{"compound": "YCuF6", "space_group": "#148", "method": "PBEsol+DMFT", "max. long-lived d moment (PM state) [Bohr magnetons]": 1.789, "instantaneous d-shell moment (maximum over sites) [Bohr magnetons]": 1.838}